crystal	symmetry	system	functional	remark	result
monoclinic hafnium oxide	-	Y_Hf–H_i complex, spin-polarized, total moment 1 μB at charge state +1 and 0 μB at charge state 0	HSE06	the host also self-traps holes; such energies were too low in their lab check	vertical hole photoionization energy of the defect in charge state +1 1.58 eV
cubic boron arsenide	F-43m, cubic	vanadium incorporated on the boron sublattice, total magnetic moment 2 μB for q = 0 and 3 μB for q = -1, metastable configuration at q = -1	HSE06	such energies were too low in their lab check	vertical photoionisation energy for electron release from charge state -1 0.46 eV; photon energy of vertical emission on hole capture at charge -1, if radiative 1.36 eV
corundum (alumina)	-	Zn_Al–H_i complex, total magnetic moment 0 μB for q = 0 and 1 μB for q = -1, metastable configuration at q = 0	r²SCAN	one charge is never the lowest (negative U); such energies were too low in their lab check	vertical photoionisation energy for electron release from charge state -1 5.48 eV; photon energy of vertical emission on hole capture at charge -1, if radiative 1.68 eV
anatase (titanium dioxide)	-	V_Ti, total magnetic moment 2 μB for q = 0 and 1 μB for q = -1, metastable configuration at q = 0	r²SCAN	one charge is never the lowest (negative U); the host also self-traps holes; such energies were too low in their lab check	vertical hole photoionization energy of the defect in charge state 0 2.24 eV
wurtzite AlN	P63mc	Hf on Al's site, net spin 0 μB at charge +1 and 1 μB at charge 0	HSE06	such energies were too low in their lab check	vertical photoionisation energy for electron release from charge state 0 1.71 eV; photon energy of vertical emission on hole capture at charge 0, if radiative 3.89 eV
bixbyite In2O3	Ia-3	Ru on In's site, on the In site with 6 O neighbours at a mean 2.18 Å, net spin 2 μB at charge +1 and 1 μB at charge 0	HSE06	such energies were too low in their lab check	vertical photoionisation energy for electron release from charge state 0 0.86 eV
zinc-blende gallium arsenide	F-43m, cubic	Mo_Ga, spin-polarized, total moment 1 μB at charge state 0 and 0 μB at charge state -1	DD-r²SCAN	the spin is unsure; such values missed their lab check	vertical photoionisation energy for electron release from charge state -1 0.16 eV; photon energy of vertical emission on hole capture at charge -1, if radiative 1.19 eV; vertical hole photoionization energy of the defect in charge state 0 1.32 eV
wurtzite ZnO	P63mc	Sb on Zn's site, net spin 0 μB at charge +3 and 1 μB at charge +2, in a metastable form at charge +2	DD-r²SCAN	one charge is never the lowest (negative U); such values missed their lab check	vertical photoionisation energy for electron release from charge state +2 2.17 eV; photon energy of vertical emission on hole capture at charge +2, if radiative 1.18 eV